Compound	Case	Method	Remark	Zr 3d core-level shift (CLS) referenced to the ideal bulk crystal [eV]
zircon (ZrSiO4)	hydrogen interstitial adjacent to the oxygen vacancy, charge +1, atom: Zr with 7 O at 2.04 to 2.28 Å and 1 H at 2.34 Å, 2.3 Å from the defect	PBEsol ΔSCF on r2SCAN geometries	such values missed their lab check, which had only other elements; the H fills the vacancy	0.43